Ge2BiSb3S8 [C222, No. 21] | PBE (remark: doubtful: it includes the strain energy of another functional's geometry) | E_f: -0.16 eV/atom
Au5Zn [R32] | PET-OMat-S (machine-learned potential) | E_f: -0.09 eV/atom